Simulation summary

## C6H8N2O3 (C2/c, #15), P = 6 GPa
DFT-LDA results
orientationally averaged effective hole mass (harmonic average): 8.820 m0

## Cd6SSeTe4 (Cm)
r²SCAN results
orientationally averaged effective hole mass (harmonic average): 0.335 m0
modulus of rigidity (Hill average): 10.45 GPa
Hill-averaged Young's modulus: 27.78 GPa
Hill-averaged Poisson ratio: 0.330
longitudinal acoustic velocity (polycrystalline average): 2.752 km/s

## Cd1 Ge1 K2 S1 Se3 (P2, #3)
GGA-PBEsol results
remark: doubtful
orientationally averaged effective hole mass (harmonic average): 0.907 m0

## I1 La1 Ni1 O6 (P312, #149)
r²SCAN results
remark: doubtful
orientationally averaged effective hole mass (harmonic average): 3.955 m0

## Ga2 Ge1 In2 Mg1 O8 (Cm, #8)
r²SCAN results
orientationally averaged effective hole mass (harmonic average): 1.983 m0

## Cl2 F3 I1 Si1 (Cmce, #64)
DFT-LDA results
orientationally averaged effective hole mass (harmonic average): 1.381 m0

## C4H4O2 (P21, #4), P = 2 GPa
HSE06+D3 results
remark: doubtful: two programs disagree under rVV10
orientationally averaged effective hole mass (harmonic average): 2.464 m0

## Cu2 Se2 Te1 Ti1 (Imm2, #44)
SCAN+rVV10 results
orientationally averaged effective hole mass (harmonic average): 0.667 m0

## barium aluminum tantalate (Fm-3m, #225)
BLYP results
orientationally averaged effective hole mass (harmonic average): 1.182 m0

## tetrabromogermane (C2/c, #15), P = 8 GPa
revTPSS results
orientationally averaged effective hole mass (harmonic average): 0.608 m0

## Ag3 As1 O3 (R3c, #161), -0.75% biaxial strain parallel to (0001)
r²SCAN results
orientationally averaged effective hole mass (harmonic average): 1.092 m0
energy difference ΔE with respect to the unstrained lattice: 0.542 meV/atom
average in-plane stress (σxx + σyy)/2 (tensile > 0): -0.682 GPa

## B2 F2 O3 Sr1 (P31m, #157)
GGA-PBEsol results
remark: doubtful
orientationally averaged effective hole mass (harmonic average): 1.757 m0

## CsGeO6Cl (P312)
GGA-PBEsol results
remark: doubtful
orientationally averaged effective hole mass (harmonic average): 5.372 m0

## CdZnGeSe4 (I-4), -3% biaxial strain in the (001) plane
HSE results
remark: doubtful
orientationally averaged effective hole mass (harmonic average): 0.737 m0

## 4H-GeC (P63mc), -1.5% uniaxial strain along [0001]
LMBJ results
orientationally averaged effective hole mass (harmonic average): 0.444 m0

## Pd1 Pt1 S6 Sn2 (Cm, #8)
r²SCAN+rVV10 results
orientationally averaged effective hole mass (harmonic average): 1.145 m0

## C1 Gd2 N2 O2 (P-3m1, #164), -0.75% biaxial strain parallel to (0001)
PBEsol+SOC results
orientationally averaged effective hole mass (harmonic average): 2.643 m0
largest atomic spin magnetic moment: 6.737 μB
highest atom-resolved orbital moment mL in absolute value: 0.015 μB

## Sb1 Sc1 Se3 (P21/m, #11), -0.8% biaxial strain parallel to (001)
LAK results
orientationally averaged effective hole mass (harmonic average): 0.636 m0

## Pb2SnSSe2 (P-3m1)
mBEEF results
remark: doubtful
orientationally averaged effective hole mass (harmonic average): 0.108 m0

## θ-aluminum(III) oxide, uniaxial strain ε = +3.6% along [100]
GGA-PBEsol results
orientationally averaged effective hole mass (harmonic average): 4.050 m0
energy difference ΔE with respect to the unstrained lattice: 6.908 meV/atom
tension-positive uniaxial stress: 6.841 GPa

## crystalline borazine (BNH2), P = 1.5 GPa
non-SCC DFTB+LJ (tight binding) results
remark: doubtful
orientationally averaged effective hole mass (harmonic average): 7.743 m0

## Al1 Na1 S4 Si1 (I-4, #82)
PBEsol+D3(BJ) results
remark: doubtful
orientationally averaged effective hole mass (harmonic average): 1.834 m0

## Na1 Sb1 Te2 (P1, #1), P1 configuration, 58% heteroatomic pairs
LAK results
orientationally averaged effective hole mass (harmonic average): 0.896 m0

## selenium monosulfide (P1, #1), +3% biaxial strain parallel to (001), zero out-of-plane strain
rev-vdW-DF2 results
remark: doubtful: it relaxed to a cell whose proportions differ from the given one's by over 8%
orientationally averaged effective hole mass (harmonic average): 0.541 m0
energy difference ΔE with respect to the unstrained lattice: 3.222 meV/atom
average in-plane stress (σxx + σyy)/2 (tensile > 0): 0.733 GPa